{"formula": "BiIrRu3Se4Te3", "sg": "R3, #146", "xc": "optB86b-vdW", "formation energy [eV per atom]": -0.29}
{"formula": "CaGdMoO6Ti", "sg": "P2_1, #4", "xc": "r2SCAN+U", "formation energy [eV per atom]": -3.16}
{"formula": "Al3Co3Si4", "sg": "Im-3m, #229", "xc": "r²SCAN", "formation energy [eV per atom]": -0.35}
{"formula": "O6Sc4Sr", "sg": "Cmcm, #63", "xc": "r²SCAN", "formation energy [eV per atom]": -3.43}